DFT results

Q: What does rev-vdW-DF2 give for a bilayer of α-In2Se3-type In2S3 (fourfold side up) on α-In2Se3-type In2S3 (fourfold side down) in AbBcA AcBbA stacking (site order: bottom to top, uppercase = anion) (remark: not checked against measurements; a layer's own planes slip at some shifts, so it may keep its form only by symmetry; sensitive to the choice of valence shells)?
A: The relative stacking energy (AbBcA BaCcB set to zero) is 98.13 meV per unit cell and the distance from the top atomic plane of the lower layer to the bottom atomic plane of the upper layer is 3.692 Å.

Q: What does r2SCAN+rVV10 give for a bilayer of α-In2Se3-type Ga2Se3 (fourfold side up) on α-In2Se3-type Ga2Se3 (fourfold side down) with its upper layer shifted 1/6 of the cell's long diagonal from AbBcA AcBbA stacking (sites lettered from the bottom, anions in capitals, AbBcA BaCcB is at 1/3) (remark: not checked against measurements)?
A: The relative stacking energy (AbBcA BaCcB set to zero) is 43.20 meV per unit cell, the distance from the top atomic plane of the lower layer to the bottom atomic plane of the upper layer is 3.494 Å and the change in electrostatic potential from the bottom vacuum to the top vacuum is 44.1 mV.